With TASK, we obtain for interstitial O near the interface of SiO2 on 4H-SiC(11-20) (0.6 Å into the amorphous SiO2 from interface 1, bonded to 2 Si at charge +2, bonded to 2 Si at charge -2) (remark: one site in one model; the defect moves or rebonds away from this site; the same calculation in HSE06 missed its lab check) an effective correlation energy U_eff at charge state +1 of -0.59 eV.

Calculations on interstitial O near the interface of amorphous SiO2 on amorphous InGaZnO4 (1.2 Å into the amorphous InGaZnO4 from interface 1, bonded to 1 In + 1 O at charge +2, bonded to 2 Ga + 1 In at charge -2) with hybrid DFT (HSE06) (remark: one site in one model; the defect moves or rebonds away from this site; this method missed its lab check) yield an effective correlation energy U_eff at charge state 0 of 1.12 eV.

Calculations on an oxygen vacancy near the a-SiO2/β-Ga2O3(010) interface (a-SiO2 side, 4.3 Å from interface 1, site with 2 Si nearest neighbors) with TASK (remark: one site in one model; a nearby site is lower; a lower state of another sort isn't counted; not converged with the cell's size; the same calculation in HSE06 missed its lab check) yield an effective correlation energy U_eff at charge state +1 of -1.63 eV.